Simulation summary

crystal & space group & method & formation energy from the elements [eV per atom] \\
\hline
TiPt$_2$Co$_2$Ge & P-6m2 & DFT (PBEsol) & -0.29 \\